DFT results

With rVV10, we obtain for orthorhombic C4H16Cl6N2Pt (space group Immm, #71) (at p = 4 GPa) an effective mass of electrons of 0.96 m₀.
With rev-vdW-DF2, we obtain for H4CuO2Cl2 (space group Pmna) (at 2.5 GPa) (remark: doubtful) an effective mass of electrons of 1.85 m₀.